According to r²SCAN, BaPtP$_2$ (barium platinum phosphide) [P2/m, monoclinic] has a volume per atom of 23.4 Å³/atom. At the r²SCAN+rVV10 level, the Pd-Pt-In compound Pd$_2$PtIn$_3$ [P-3m1, trigonal] shows a volume per atom of 17.3 Å³/atom.